Computed values

| Formula | Symmetry | Method | Result |
|---|---|---|---|
| Ba4InReO8 | Cmmm, No. 65 | DFT-r2SCAN | E(VB) − E(VB−1) in the spin channel of the valence-band maximum 0.05 eV |
| ScTiIrO6 | P-31c, No. 163 | DFT-r2SCAN | highest spin moment in any atom-centred sphere 0.75 μ_B |
| Sr3Zn3Al2 | Cmcm, No. 63 | DFT-r2SCAN | bulk modulus B0 36 GPa |
| Sr2RhCu6Zn | C2/m, No. 12 | DFT-r2SCAN | width of the photon-energy range with hyperbolic dispersion 0.00 eV; average imaginary part of the interband relative permittivity (800–2500 nm) 35 |